Simulation summary

r2SCAN gives TaVPt2 intermetallic in Cmmm, no. 65 a field gradient Vzz (Ta) of -6.52 ×10²¹ V/m², a field gradient's asymmetry (Ta) of 0.78, a quadrupole coupling size (Ta) of 500 MHz and a highest NQR line (Ta) of 100 MHz.
HSE06 predicts that holes in SmO2H2Cl in Pnma, no. 62 has a highest power factor over relaxation time (300 K) of 8.3 ×10¹⁰ W/(m K² s), a highest power factor over relaxation time (600 K) of 22 ×10¹⁰ W/(m K² s) and a highest power factor over relaxation time (900 K) of 33 ×10¹⁰ W/(m K² s).
r2SCAN predicts that the 197Au Mössbauer resonance in Au6Zn8Ga intermetallic in R-3, no. 148 has a quadrupole splitting (Au) of -0.79 mm/s, a field gradient Vzz (Au) of -7.35 ×10²¹ V/m² and a field gradient's asymmetry (Au) of 0.30.
r2SCAN gives Sc3PdPtIn3 in P-6 a field gradient Vzz (Pt) of 23.8 ×10²¹ V/m² and a field gradient's asymmetry (Pt) of 0.00.